When Co₃Na₂S₆ (#162) is calculated with r2SCAN, the E_f is -0.71 eV/atom.